Calculated properties

Compound & Case & Theory & Remark & Quadrupole coupling C_Q of ²H [MHz] & Field-gradient asymmetry η \\
\hline
In-Ga-Zn oxide (amorphous, 4:2:3 metal atomic ratio) & H atom (of a hydroxyl; nearest O at 0.977 and 1.86 Å; its O has Zn at 1.89 Å (which has 4 O), Zn at 1.93 Å (4 O)) at interstitial H (charge +1; as a hydroxyl; nearest metals Zn at 2.4 Å, Zn at 2.5 Å, Zn at 2.6 Å, In at 2.8 Å and In at 3.6 Å) & HSE06 on r²SCAN geometries & such values missed their lab check, which had only other elements; a learned potential made the glass; includes a lasting rearrangement of the glass & 0.254 & 0.08 \\